| Formula | Space group | Case | Functional | Remark | Result |
|---|---|---|---|---|---|
| HfO2 | Pca21 | F on O's site, on the 4a site with 3 Hf + 1 O neighbours at a mean 2.21 Å, with the pure elements as reservoirs | r²SCAN with HSE06 band edges | not checked against measurements | defect formation energy at mid-gap -0.66 eV; thermodynamically stable charge state at EF = E_VBM + Eg/2 1 e |
| 3R-MoS2 | R3m | interstitial Mg, with the pure elements as reservoirs | HSE06 hybrid DFT | a lower state may be missing; not checked against measurements | defect formation energy at mid-gap -0.12 eV; thermodynamically stable charge state at EF = E_VBM + Eg/2 2 e; formation energy at the VBM for charge state +2 -1.46 eV; formation energy at the VBM for charge state +1 -0.46 eV; formation energy at the VBM for charge state 0 0.72 eV |
| tetragonal BTO | P4mm | chlorine substitutional on oxygen, Wyckoff site 1b, CN = 2 (Ti), d_avg = 2.05 Å, elemental reservoirs | HSE06 hybrid DFT | the perfect host is probably unstable at 0 K; not checked against measurements | defect formation energy at mid-gap 1.81 eV; thermodynamically stable charge state at EF = E_VBM + Eg/2 1 e; formation energy at the VBM for charge state +1 0.13 eV; formation energy at the VBM for charge state 0 3.31 eV |
| monoclinic boron carbide (B4C) | Cm | interstitial chlorine atom, atoms exchanged with reservoirs of the pure elements | rev-vdW-DF2 with HSE06 band edges | a lower state may be missing; not checked against measurements | defect formation energy at mid-gap 6.90 eV; thermodynamically stable charge state at EF = E_VBM + Eg/2 1 e |